DFT results

Crystal & Space group & System & Theory & Remark & Result \\
\hline
cubic Sc2O3 & Ia-3 & interstitial Ca, in the lowest form on its migration path & r²SCAN & not checked against measurements & lowest principal value of the defect elastic dipole, q = +2, Fermi energy at the valence-band maximum (expansion positive) 15.6 eV; elastic dipole P$_{mid}$ (intermediate eigenvalue, positive for outward expansion of the crystal), charge +2, E$_{F}$ = VBM 16.2 eV; highest elastic dipole principal value for the defect with charge +2, Fermi level at the top of the valence band (expansion positive) 16.2 eV \\
product adduct of the vapor-phase abstraction step Ti(CH$_{3}$)Cl$_{3}$ + CH$_{3}$ → Ti(CH$_{3}$)Cl$_{2}$ + CH$_{3}$Cl & - & multiplicity: doublet & ωB97X-D3(BJ) & - & S − S(separated reactants) at 298 K and 1 bar -115.4 J/(mol K); Hirshfeld group charge Q of the atoms originating from the first reactant -0.19 e; integrated spin density on the atoms of reactant 1 0.99 \\